First-principles data

cadmium hafnium chloride (CdHfCl6) (P-31c)
functional: r²SCAN+rVV10
CBM effective mass: 3.50 m₀

Hf2ON2 (P1)
functional: r2SCAN
CBM effective mass: 1.20 m₀

Hf-Ni-Ga-Bi compound Hf2Ni2GaBi (I-42d)
functional: r2SCAN
CBM effective mass: 0.59 m₀

YAlO2S (P4mm)
functional: r2SCAN
CBM effective mass: 0.51 m₀

Ag7S2BrCl2 (Imm2)
functional: r2SCAN
CBM effective mass: 0.30 m₀

Ca3PCl3 perovskite
functional: r²SCAN+rVV10
CBM effective mass: 0.54 m₀

rubidium lanthanum oxide (RbLaO2) (R-3m)
functional: r2SCAN
CBM effective mass: 0.70 m₀

CaMg3Si4O12 (C2)
functional: r2SCAN
CBM effective mass: 0.47 m₀